Relaxed structures from a DFT study of an ordered monolayer of the carboxylic acid C12H24O3 (R-COOH → RCOO* + ½ H2, R = 11-hydroxyundecyl) on bare Pt(111)

They can include metastable forms, forms that only their symmetry keeps from distorting, and reference structures, such as a clean host or a free molecule. Many lattices were held, and may come from another functional. Learned potentials proposed many of the starting structures, and made any amorphous part.

A slab (12 C, 23 H, 3 O and 12 Pt atoms), relaxed in rev-vdW-DF2 with the first 6 atoms held:
50
Lattice="-4.1634 2.4037 0 0 -4.8075 0 0 0 42" pbc="T T F"
Pt 0 -3.205 1
Pt -1.388 -0.801 1
Pt -2.776 1.603 1
Pt -2.776 -1.603 3.266
Pt 0 -1.603 3.266
Pt -1.388 0.801 3.266
Pt -2.786 0 5.52
Pt -1.375 -2.391 5.57
Pt -0.034 0.017 5.559
Pt -2.819 -3.174 7.776
Pt -0.046 -3.158 7.895
Pt -1.439 -0.758 7.87
O -3.929 -0.818 10.013
O -1.636 -0.823 9.957
C -2.772 -0.881 10.542
C -2.692 -1.054 12.045
H -3.893 1.962 12.043
H -1.7 -1.48 12.257
H -2.706 -0.045 12.5
H -0.596 -3.818 12.594
C -3.784 -1.931 12.653
H -2.453 -2.792 14.115
C -3.44 -2.289 14.1
H -0.441 -1.703 14.206
H -3.307 -1.361 14.689
C -0.29 -0.782 14.802
H -1.275 -0.277 14.837
H -3.038 0.731 16.172
C -4.023 1.236 16.217
H -1.024 -2.985 16.332
H -3.863 2.153 16.816
C -0.852 -2.074 16.938
H -1.834 -1.565 17
C -0.398 -2.477 18.34
H -3.58 -0.582 18.274
H -1.562 0.515 18.452
H -0.224 -1.567 18.946
C -1.389 -3.385 19.061
H -2.37 -2.875 19.123
H -4.123 -1.898 20.406
C -0.941 -3.793 20.464
H -2.112 -0.806 20.546
H -0.777 -2.892 21.081
C -1.945 0.099 21.158
H -2.921 0.611 21.242
H -0.531 -0.864 22.488
C -1.498 -0.329 22.542
O -2.521 -1.191 23.089
H -1.35 0.559 23.186
H -2.185 -1.574 23.919

A slab (12 C, 23 H, 3 O and 12 Pt atoms), relaxed in rev-vdW-DF2 with the first 6 atoms held:
50
Lattice="-4.1634 2.4037 0 0 -4.8075 0 0 0 42" pbc="T T F"
Pt 0 -3.205 1
Pt -1.388 -0.801 1
Pt -2.776 1.603 1
Pt -2.776 -1.603 3.266
Pt 0 -1.603 3.266
Pt -1.388 0.801 3.266
Pt -1.372 -2.411 5.524
Pt -2.737 0.007 5.561
Pt -4.153 2.366 5.565
Pt -4.082 -0.843 7.776
Pt -2.674 -3.259 7.874
Pt -1.285 -0.855 7.894
O -2.668 -2.996 9.967
O -1.525 -1.01 10.001
C -2.205 -1.952 10.533
C -2.562 -1.776 11.996
H -3.469 -1.138 11.99
H -3.588 1.155 12.155
H -1.772 -1.182 12.484
C -2.852 -3.074 12.74
H -1.934 1.115 12.772
H -0.13 -4.624 14.105
C -3.374 -2.836 14.155
H -0.224 -2.333 14.321
H -2.644 -2.236 14.733
C -3.676 0.681 14.911
H -2.751 0.076 14.986
H -1.006 -0.884 16.234
C -0.083 -1.493 16.31
H -1.102 -3.393 16.461
H -3.536 1.517 16.904
C -0.396 -2.785 17.059
H -3.636 -0.988 17.141
H -1.901 -1.948 18.367
C -0.979 -2.555 18.452
H -1.995 0.352 18.601
H -0.274 -1.945 19.049
C -1.295 -3.844 19.204
H -0.373 -4.45 19.296
H -2.809 -3.004 20.505
C -1.888 -3.612 20.593
H -2.9 -0.718 20.728
H -1.188 -3.01 21.199
C -2.201 -0.105 21.326
H -1.275 -0.698 21.437
H -3.741 0.702 22.619
C -2.803 0.119 22.698
O -3.063 -1.175 23.287
H -2.105 0.702 23.33
H -3.585 -1.042 24.098

A slab (12 C, 23 H, 3 O and 12 Pt atoms), relaxed in rev-vdW-DF2 with the first 6 atoms held:
50
Lattice="-4.1634 2.4037 0 0 -4.8075 0 0 0 42" pbc="T T F"
Pt 0 -3.205 1
Pt -1.388 -0.801 1
Pt -2.776 1.603 1
Pt -2.776 -1.603 3.266
Pt 0 -1.603 3.266
Pt -1.388 0.801 3.266
Pt -2.761 0.005 5.519
Pt -1.4 -2.391 5.567
Pt -4.152 2.378 5.565
Pt -4.146 -0.804 7.777
Pt -1.377 -0.802 7.878
Pt -2.762 1.593 7.893
O -1.514 -0.62 9.969
O -2.668 1.365 10.01
C -2.11 0.352 10.548
H -4.127 -2.08 12.089
C -2.121 0.264 12.058
H -2.271 -0.798 12.309
H -2.972 0.841 12.452
H -0.73 -2.965 12.593
C -0.801 -4.066 12.678
C -0.692 0.297 14.138
H -0.763 -0.808 14.173
H -2.698 -2.017 14.272
H -1.567 0.67 14.706
C -3.578 -1.679 14.853
H -3.516 -0.574 14.881
H -3.547 1.464 16.232
C -3.484 -2.238 16.273
H -1.329 -2.146 16.412
H -0.201 -4.314 16.858
C -2.209 -1.839 17.011
H -2.155 -0.735 17.079
H -2.157 -3.546 18.341
C -2.101 -2.442 18.411
H -4.11 0.05 18.535
H -2.978 -2.135 19.013
C -0.822 -2.05 19.143
H -0.767 -0.946 19.216
H -0.757 -3.761 20.471
C -0.702 -2.658 20.541
H -2.702 -0.157 20.636
H -1.566 -2.35 21.156
C -3.573 0.144 21.247
H -3.526 1.244 21.345
H -3.455 -1.579 22.556
C -3.435 -0.475 22.624
O -2.18 -0.028 23.185
H -0.119 -2.57 23.266
H -2.02 -0.525 24.007

A slab (24 C, 46 H, 6 O and 28 Pt atoms), relaxed in rev-vdW-DF2 with the first 14 atoms held:
104
Lattice="-9.7146 -2.4037 0 0 -4.8075 0 0 0 42" pbc="T T F"
Pt -6.939 -5.609 1
Pt -4.163 -5.609 1
Pt -8.327 -3.205 1
Pt -5.551 -3.205 1
Pt -2.776 -3.205 1
Pt 0 -3.205 1
Pt -1.388 -0.801 1
Pt -8.327 -6.41 3.266
Pt -6.939 -4.006 3.266
Pt -4.163 -4.006 3.266
Pt -1.388 -4.006 3.266
Pt -5.551 -1.603 3.266
Pt -2.776 -1.603 3.266
Pt 0 -1.603 3.266
Pt -5.582 -4.789 5.526
Pt -2.793 -4.781 5.514
Pt -0.006 -4.778 5.522
Pt -1.398 -2.387 5.529
Pt -8.344 -4.806 5.591
Pt -6.934 -2.378 5.577
Pt -4.167 -2.414 5.588
Pt -4.19 -5.543 7.774
Pt -8.403 -3.119 7.825
Pt -1.434 -0.744 7.771
Pt -7.003 -5.517 7.907
Pt -5.626 -3.136 7.886
Pt -2.834 -3.131 7.899
Pt -0.053 -3.129 7.889
O -6.681 -5.433 10.007
O -5.586 -3.417 9.964
O -2.547 -3.314 10.015
O -0.255 -3.247 9.998
C -5.903 -4.544 10.488
C -1.392 -3.392 10.559
H -4.184 -5.269 11.317
C -5.132 -4.872 11.743
H -0.237 -0.735 11.77
C -1.369 -3.711 12.042
H -4.859 -3.928 12.238
H -6.135 -1.93 12.173
H -8.978 -6.576 12.3
H -2.353 -4.131 12.305
C -0.24 -4.667 12.448
H -1.275 -2.756 12.593
C -5.69 -5.893 12.727
H -3.788 -2.053 12.972
H -6.496 -5.441 13.337
C -4.542 -1.563 13.62
H -8.935 -4.525 13.712
C -0.406 -0.316 13.898
H -1.384 -0.826 14.011
H -4.029 -5.489 14.054
H -8.036 -3.131 14.321
C -9.012 -3.651 14.39
H -5.471 -3.383 14.36
H -0.455 -4.237 14.561
H -2.988 -3.497 14.799
C -4.914 -2.512 14.756
C -3.674 -2.996 15.51
H -5.604 -2.005 15.459
H -8.063 -5.946 15.665
C -9.235 -4.134 15.826
H -0.498 -2.248 15.892
H -3.117 -2.118 15.893
H -7.155 -4.547 16.248
C -8.132 -5.063 16.332
H -4.535 -4.823 16.279
H -9.313 -3.257 16.498
H -2.047 -4.91 16.74
C -3.988 -3.941 16.665
C -2.754 -4.416 17.435
H -4.683 -3.443 17.368
H -7.178 -2.551 17.58
C -8.322 -5.537 17.776
H -2.214 -3.54 17.846
H -9.297 -6.056 17.873
H -6.225 -5.953 18.065
H -3.633 -1.449 18.12
C -7.195 -6.463 18.231
H -8.377 -4.658 18.447
C -3.137 -5.371 18.562
H -1.207 -1.533 18.853
H -3.901 -4.892 19.204
H -6.212 -3.986 19.464
C -1.992 -1.039 19.458
H -5.162 -2.582 19.718
C -7.263 -2.101 19.695
H -8.235 -2.596 19.893
H -1.514 -4.979 19.95
C -6.11 -3.048 20.04
H -2.951 -2.894 20.003
H -7.223 -6.02 20.353
C -2.54 -2.002 20.511
H -3.382 -1.518 21.038
H -0.644 -2.919 21.061
C -6.001 -3.398 21.521
C -1.541 -2.479 21.542
O -4.996 -4.397 21.768
H -6.958 -3.822 21.878
H -4.137 -3.964 21.966
H -5.801 -2.484 22.112
H -1.215 -1.642 22.185
O -2.216 -3.489 22.335
H -1.753 -3.601 23.183

A slab (24 C, 46 H, 6 O and 28 Pt atoms), relaxed in rev-vdW-DF2 with the first 14 atoms held:
104
Lattice="-5.5512 -4.8075 0 1.3878 -7.2112 0 0 0 42" pbc="T T F"
Pt -4.163 -10.416 1
Pt -2.776 -8.012 1
Pt 0 -8.012 1
Pt -4.163 -5.609 1
Pt -1.388 -5.609 1
Pt -2.776 -3.205 1
Pt 0 -3.205 1
Pt -4.163 -8.814 3.266
Pt -1.388 -8.814 3.266
Pt -2.776 -6.41 3.266
Pt 0 -6.41 3.266
Pt -4.163 -4.006 3.266
Pt -1.388 -4.006 3.266
Pt 0 -1.603 3.266
Pt -4.158 -12.006 5.491
Pt -1.406 -7.208 5.515
Pt -1.381 -2.414 5.543
Pt -2.743 -9.611 5.609
Pt -4.175 -7.239 5.566
Pt -2.778 -4.799 5.564
Pt -0.016 -4.814 5.586
Pt -4.163 -10.451 7.842
Pt 0.009 -7.996 7.763
Pt -4.21 -5.598 7.809
Pt -1.409 -5.637 7.85
Pt -2.806 -8.027 7.882
Pt -2.788 -3.205 7.95
Pt -0.019 -3.205 7.894
O -1.504 -5.888 9.933
O -2.644 -7.875 9.968
O -0.162 -3.177 9.987
O -2.451 -3.166 10.09
C -1.969 -6.935 10.499
C -1.283 -3.196 10.602
H 0.459 -7.611 11.557
H 0.174 -5.883 11.699
C -1.607 -7.077 11.954
C -0.102 -6.856 12.14
C -1.191 -3.266 12.125
H -4.637 -8.558 12.215
H -1.929 -8.07 12.301
H -4.983 -6.844 12.358
H -1.567 -4.265 12.41
H -2.174 -6.325 12.533
H -1.918 -2.548 12.541
C 0.217 -3.033 12.685
H -4.525 -4.861 13.288
H -3.568 -10.367 13.405
C 0.301 -6.901 13.606
C -3.783 -11.362 13.839
H 0.08 -7.898 14.031
H -0.333 -6.194 14.177
C 0.314 -3.133 14.214
H -3.111 -8.333 14.251
H -3.531 -6.625 14.354
H 0.017 -4.146 14.545
C -3.824 -7.628 14.72
H -0.407 -2.441 14.689
H -2.686 -4.507 15.127
H -3.136 -2.802 15.212
C -3.43 -11.372 15.322
C -3.369 -3.798 15.636
H -5.043 -5.159 15.743
H -4.102 -10.671 15.855
H -1.489 -8.011 16.116
C -3.621 -7.665 16.237
H -1.936 -6.312 16.219
H -3.877 -8.668 16.628
C -2.181 -7.313 16.626
H -4.32 -6.963 16.729
H -0.957 -4.108 17.033
C -3.097 -3.797 17.138
H -1.435 -2.414 17.12
H -3.332 -4.798 17.548
C -1.67 -3.417 17.524
H -2.416 -10.314 17.629
H 0.253 -7.617 17.871
H -0.233 -5.929 17.989
C -1.878 -7.323 18.126
C -0.426 -6.932 18.415
H -2.085 -8.325 18.547
H -2.561 -6.634 18.659
H 0.709 -3.69 18.947
C -1.442 -3.429 19.036
H 0.202 -2.006 19.067
H -1.663 -4.441 19.427
C -0.024 -3.023 19.437
H -2.177 -2.763 19.526
H -4.839 -4.672 19.553
H -4.061 -10.232 19.661
C -0.045 -6.919 19.896
C -4.16 -11.239 20.103
H -0.18 -7.928 20.326
H -0.742 -6.261 20.45
C 0.202 -3.058 20.946
O -4.011 -7.511 21.319
H -0.064 -4.057 21.344
H -3.477 -8.337 21.365
H -0.472 -2.334 21.439
C -3.732 -11.144 21.559
O -2.709 -10.111 21.646
H -4.711 -4.893 21.918
H 0.961 -6.055 22.199
H -2.274 -10.175 22.516

A slab (24 C, 46 H, 6 O and 28 Pt atoms), relaxed in rev-vdW-DF2 with the first 14 atoms held:
104
Lattice="-9.7146 -2.4037 0 0 -4.8075 0 0 0 42" pbc="T T F"
Pt -6.939 -5.609 1
Pt -4.163 -5.609 1
Pt -8.327 -3.205 1
Pt -5.551 -3.205 1
Pt -2.776 -3.205 1
Pt 0 -3.205 1
Pt -1.388 -0.801 1
Pt -8.327 -6.41 3.266
Pt -6.939 -4.006 3.266
Pt -4.163 -4.006 3.266
Pt -1.388 -4.006 3.266
Pt -5.551 -1.603 3.266
Pt -2.776 -1.603 3.266
Pt 0 -1.603 3.266
Pt -2.794 -4.791 5.517
Pt -0.005 -4.799 5.522
Pt -6.937 -2.397 5.539
Pt -1.393 -2.405 5.52
Pt -8.336 -4.836 5.6
Pt -5.584 -4.784 5.577
Pt -4.161 -2.413 5.569
Pt -4.174 -5.573 7.794
Pt -8.379 -3.18 7.807
Pt -1.419 -0.788 7.761
Pt -6.981 -5.602 7.914
Pt -5.598 -3.191 7.89
Pt -2.818 -3.17 7.881
Pt -0.038 -3.175 7.881
O -6.776 -5.78 10.007
O -2.563 -3.322 9.996
O -0.27 -3.311 9.984
O -5.607 -2.944 9.983
C -1.412 -3.446 10.536
C -6.081 -1.902 10.545
H -9.433 -2.758 11.79
H -4.955 -5.683 11.964
C -1.414 -3.838 12.003
C -5.716 -1.68 11.999
H -2.223 -4.581 12.122
H -4.418 -3.389 12.088
H -6.59 -6.05 12.513
H -9.038 -6.005 12.515
C -0.085 -4.401 12.505
H -1.724 -2.955 12.594
C -5.157 -2.891 12.739
H -5.964 -3.623 12.919
H -8.184 -3.861 13.675
H -3.672 -1.788 13.851
H -0.981 -1.03 13.851
C -0.226 -0.218 13.893
C -4.501 -2.494 14.062
H -3.317 -4.299 14.221
C -8.63 -3.189 14.435
H -0.628 -4.28 14.606
H -7.902 -2.365 14.578
H -5.22 -1.926 14.687
C -3.963 -3.675 14.867
H -4.802 -4.327 15.172
H -6.967 -5.082 15.544
H -9.493 -4.803 15.584
C -8.799 -3.954 15.746
H -2.301 -2.641 15.786
C -3.171 -3.25 16.103
H -2.104 -5.12 16.327
C -7.484 -4.479 16.317
H -6.811 -3.624 16.534
H -9.291 -3.301 16.494
H -3.791 -2.576 16.725
C -2.687 -4.421 16.957
H -3.561 -4.999 17.315
H -8.299 -6.195 17.352
H -5.785 -1.579 17.382
C -7.655 -5.323 17.58
H -0.959 -3.424 17.793
C -6.328 -5.811 18.158
C -1.841 -3.989 18.153
H -8.199 -4.736 18.345
H -5.687 -4.939 18.391
H -0.764 -1.041 18.41
H -2.418 -3.283 18.777
C -1.377 -0.35 19.02
H -4.639 -2.98 19.135
H -7.143 -2.725 19.187
H -2.258 -0.935 19.346
C -6.477 -1.868 19.411
H -9.468 -6.463 19.939
C -5.134 -2.388 19.927
H -6.985 -6.092 20.204
C -0.581 -4.723 20.25
H -4.468 -1.532 20.155
H -9.033 -4.075 20.4
H -1.233 -4.116 20.905
H -5.965 -4.097 20.985
C -0.017 -1.097 21.036
C -5.268 -3.262 21.167
H -0.832 -1.793 21.308
O -4.025 -3.883 21.547
H -3.399 -3.175 21.792
H -5.679 -2.672 22.01
H -8.215 -2.341 22.063
C -8.998 -3.087 22.297
O -8.412 -4.277 22.868
H -9.698 -2.616 23.013
H -7.948 -4.03 23.688

A slab (12 C, 23 H, 3 O and 16 Pt atoms), relaxed in rev-vdW-DF2 with the first 8 atoms held:
54
Lattice="-5.5512 0 0 0 -4.8075 0 0 0 42" pbc="T T F"
Pt -2.776 -3.205 1
Pt 0 -3.205 1
Pt -4.163 -0.801 1
Pt -1.388 -0.801 1
Pt -4.163 -4.006 3.266
Pt -1.388 -4.006 3.266
Pt -2.776 -1.603 3.266
Pt 0 -1.603 3.266
Pt -4.155 -2.421 5.526
Pt -5.546 -0.003 5.537
Pt -2.762 -0.002 5.535
Pt -1.383 -2.434 5.61
Pt -4.138 -0.801 7.776
Pt -1.365 -0.765 7.831
Pt -5.528 -3.171 7.896
Pt -2.744 -3.176 7.918
O -3.009 -3.407 10.02
O -5.3 -3.345 9.988
C -4.168 -3.582 10.532
H -0.422 -0.549 11.503
C -4.204 -4.189 11.923
H -3.45 -0.19 11.919
C -0.03 -4.724 12.322
H -0.742 -3.885 12.42
H -3.833 -3.436 12.644
H -1.803 -1.821 13.21
H -4.84 -1.584 13.486
C -5.532 -0.729 13.616
C -1.352 -1.25 14.048
H -2.029 -0.392 14.233
H -5.101 -0.116 14.432
H -3.169 -3.16 14.952
H -0.652 -3.009 15.097
C -1.297 -2.132 15.296
C -2.67 -2.606 15.773
H -3.313 -1.726 15.974
H -0.8 -1.573 16.113
H -4.482 -4.514 16.619
H -1.975 -4.373 16.814
C -2.619 -3.494 17.017
C -4.003 -3.97 17.457
H -4.652 -3.093 17.65
H -2.133 -2.947 17.849
H -0.289 -1.079 18.183
H -3.337 -0.939 18.501
C -3.995 -0.068 18.691
C -5.401 -0.556 19.053
H -0.504 -4.497 19.267
H -3.546 -4.33 19.545
H -4.752 -2.367 20.06
C -5.427 -1.512 20.238
O -1.176 -2.099 20.445
H -1.8 -1.378 20.65
H -5.083 -1.001 21.159

A slab (12 C, 23 H, 3 O and 16 Pt atoms), relaxed in rev-vdW-DF2 with the first 8 atoms held:
54
Lattice="2.7756 4.8075 0 -2.7756 4.8075 0 0 0 42" pbc="T T F"
Pt 0 1.603 1
Pt -1.388 4.006 1
Pt 1.388 4.006 1
Pt 0 6.41 1
Pt 0 3.205 3.266
Pt -1.388 5.609 3.266
Pt 1.388 5.609 3.266
Pt 0 8.012 3.266
Pt -1.341 2.378 5.533
Pt 0.043 4.776 5.532
Pt -1.349 7.186 5.542
Pt -2.756 4.796 5.608
Pt -1.251 3.922 7.812
Pt 0.137 6.325 7.811
Pt 0.142 1.504 7.925
Pt 1.54 3.921 7.908
O 0.083 1.841 10.033
O 1.248 3.812 10.002
C 0.499 2.935 10.548
H 0.283 5.371 11.679
H -1.121 3.195 11.85
C -0.019 3.25 11.94
C 0.399 4.618 12.48
H 0.267 2.426 12.619
H 1.476 4.611 12.731
H -1.501 5.041 13.411
H -0.091 7.151 13.429
C -0.429 5.03 13.696
C -0.044 6.404 14.247
H -0.339 4.272 14.498
H 1.015 6.385 14.576
H 0.792 2.091 15.068
H 2.223 4.176 15.165
C -0.928 6.863 15.406
C -0.534 8.227 15.974
H -0.9 6.107 16.214
H 0.518 8.186 16.323
H 0.297 3.945 16.765
H 1.786 5.988 16.915
C 1.345 3.88 17.123
C 1.76 5.226 17.718
H 1.341 3.109 17.917
H 0.019 0.346 18.107
H -0.202 5.761 18.467
H -1.503 3.011 18.576
C 0.839 5.708 18.84
C 1.253 7.073 19.392
H 0.823 4.961 19.656
H -0.493 2.211 19.794
H -0.718 7.612 20.101
C 0.323 7.574 20.48
O -2.015 4.084 20.873
H 0.337 6.884 21.347
H 0.136 9.239 21.536

A slab (12 C, 23 H, 3 O and 16 Pt atoms), relaxed in rev-vdW-DF2 with the first 8 atoms held:
54
Lattice="-5.5512 0 0 0 -4.8075 0 0 0 42" pbc="T T F"
Pt -2.776 -3.205 1
Pt 0 -3.205 1
Pt -4.163 -0.801 1
Pt -1.388 -0.801 1
Pt -4.163 -4.006 3.266
Pt -1.388 -4.006 3.266
Pt -2.776 -1.603 3.266
Pt 0 -1.603 3.266
Pt -4.16 -2.418 5.538
Pt -1.377 -2.417 5.536
Pt -2.77 -0.029 5.524
Pt -5.549 -0.042 5.605
Pt -5.531 -3.204 7.83
Pt -2.753 -3.235 7.776
Pt -4.142 -0.804 7.893
Pt -1.361 -0.806 7.915
O -1.626 -1.006 10.021
O -3.917 -0.938 9.987
C -2.785 -1.136 10.544
H -4.528 -2.897 11.603
C -2.823 -1.623 11.982
H -2.021 -2.377 12.078
C -4.182 -2.2 12.388
H -4.933 -1.39 12.418
H -2.529 -0.782 12.638
H -0.386 -4.054 13.331
H -3.418 -3.775 13.662
C -4.133 -2.931 13.729
C -5.501 -3.461 14.161
H -0.638 -2.607 14.32
H -3.732 -2.262 14.516
H -1.761 -0.558 15.071
H -4.795 -0.385 15.249
C -5.451 -4.318 15.425
C -1.274 -4.8 15.891
H -1.926 -3.925 16.082
H -4.971 -3.74 16.24
H -3.04 -1.972 16.767
H -0.553 -1.733 16.96
C -1.22 -0.868 17.143
C -2.595 -1.371 17.585
H -3.273 -0.507 17.722
H -0.757 -0.293 17.969
H -4.262 -3.477 18.409
H -1.84 -3.029 18.768
C -2.571 -2.205 18.867
C -3.945 -2.784 19.212
H -4.709 -1.983 19.228
H -2.204 -1.581 19.706
H -5.264 -0.209 20.34
C -3.979 -3.527 20.544
H -3.162 -4.272 20.589
O -5.255 -4.149 20.786
H -3.826 -2.824 21.378
